{"formula": "ScInN₂", "sg": "C2/c", "case": "point defect Ge_In, 1 of 8 replaced", "xc": "r2SCAN meta-GGA", "a-axis lattice constant [angstrom]": 11.19, "lattice parameter b [angstrom]": 6.470, "length of lattice vector c [angstrom]": 5.592, "average of the 6 shortest interatomic distances from the doping site [angstrom]": 2.269, "relative change in volume per atom [%]": -0.549}
{"formula": "BaSr₂O", "sg": "Fd3̄m", "case": "neutral point defect Oᵢ, 32-atom simulation cell", "xc": "DFT-LDA", "remark": "doubtful", "total magnetization of the cell [Bohr magnetons]": 0.285, "largest local magnetic moment (spin contribution) [Bohr magnetons]": 0.025}
{"formula": "In2Al4PSb5", "sg": "P1", "case": "neutral In vacancy (next to 1 P and 3 Sb), 24-atom cell", "xc": "r2SCAN meta-GGA", "mean outward relaxation of the nearest neighbours around the defect [angstrom]": -0.259, "maximum atomic displacement in the host lattice [angstrom]": 0.517}
{"formula": "cobalt(III) selenide (Co₂Se₃)", "case": "(0001)-oriented slab, thickness ~10 Å, Cr replacing the outermost Co atoms", "xc": "PBEsol+SOC", "remark": "doubtful: a label or description may not fit the structure that was computed", "largest local magnetic moment (spin contribution) [Bohr magnetons]": 2.576}
{"formula": "YNbN₂O", "sg": "Pmc2₁", "xc": "HSE06 hybrid DFT", "calculated bandgap [eV]": 3.3}
{"formula": "HfCo2", "sg": "Fd-3m", "case": "neutral Co vacancy, 24-atom cell", "xc": "DFT (PBEsol)", "mean density of states in a window of roughly ±0.4 eV centred on EF [states/eV per atom]": 1.295, "spin polarization near the Fermi level [%]": -15.71, "total magnetization of the cell [Bohr magnetons]": 4.931, "largest local magnetic moment (spin contribution) [Bohr magnetons]": 0.419}
{"formula": "Sc₂ZrN₃", "sg": "P3̄m1", "case": "(101̄0) face, film 13.8 angstroms in thickness", "xc": "r2SCAN meta-GGA", "⟨dNN⟩ [angstrom]": 2.160, "separation of the film's two opposite outermost atomic planes [angstrom]": 12.51, "closest atom–atom distance [angstrom]": 2.006}
{"formula": "Ga₃Al₂N₄P", "sg": "Cm", "case": "neutral point defect Al_Ga (site 1 of 3), 30-atom supercell, elemental reference states", "xc": "r2SCAN meta-GGA", "ΔEf [eV]": -1.5}